DFT results

## rhombohedral Ba2 La1 O6 Sb1 (R-3)
HSE06 results
calculated least direct gap: 6.00 eV
density: 6.54 g/cm³
energy above competing phases: -58 meV/atom

## monoclinic Na2SO4·H2O (P21)
HSE06 results
calculated least direct gap: 6.46 eV

## BiBr2F (Immm)
vdW-DF-cx results
calculated least direct gap: 2.76 eV

## rhombohedral Sb2Te3 (R-3m)
HSE06 results
calculated least direct gap: 0.26 eV

## monoclinic Ge2 Se3 (P21)
r2SCAN+rVV10 results
calculated least direct gap: 1.40 eV

## orthorhombic Mg2 Mo2 O8 W1 (Cmc21)
HSE06 results
calculated least direct gap: 2.80 eV

## orthorhombic Cs1 F4 Lu1 (Cmcm)
r2SCAN results
calculated least direct gap: 6.33 eV

## pseudowollastonite-type BaGeO3
HSE06 results
calculated least direct gap: 5.52 eV

## RuBi4I2 (I4/m)
HSE06 results
calculated least direct gap: 1.11 eV

## Ba3TiS5 (I4/mcm)
HSE06 results
calculated least direct gap: 2.21 eV

## rhombohedral K1 O2 Tl1 (R-3m)
HSE06 results
calculated least direct gap: 2.20 eV

## tetragonal As3 K1 Mn4 (P4/mmm)
HSE06 results
calculated least direct gap: 1.18 eV

## rhombohedral As1 F6 Na1 (R-3)
HSE06 results
calculated least direct gap: 8.31 eV
density: 2.83 g/cm³

## rhombohedral Br1 Cd2 Cl4 Li1 (R3m)
HSE06+D3 results
calculated least direct gap: 4.43 eV
density: 3.91 g/cm³

## hexagonal Be7 P2 Se4 (P63/mmc)
HSE06 results
calculated least direct gap: 3.09 eV

## monoclinic Br2 Cl2 Se1 (P2/c)
HSE06 results
calculated least direct gap: 2.98 eV

## tetragonal Ba1 Cs1 P1 (P4/nmm)
HSE06 results
calculated least direct gap: 1.75 eV

## monoclinic Ba1 I4 (P21/c)
HSE06 results
calculated least direct gap: 2.32 eV

## hexagonal Te2 W1 (P-6m2)
HSE06 results
calculated least direct gap: 1.52 eV

## tetragonal Ge1 In1 Li1 Te4 (I-4)
HSE06 results
calculated least direct gap: 1.97 eV

## hexagonal Ba1 Ga1 O7 Y1 Zn3 (P63mc)
HSE06 results
calculated least direct gap: 4.06 eV

## rhombohedral Ba1 K2 O8 W2 (R-3m)
HSE06 results
calculated least direct gap: 6.46 eV

## CsLi(N3)2 (Cmcm)
HSE06 results
calculated least direct gap: 5.07 eV

## cubic Cl6 Cs2 K1 Y1 (Fm-3m)
r2SCAN+rVV10 results
calculated least direct gap: 5.74 eV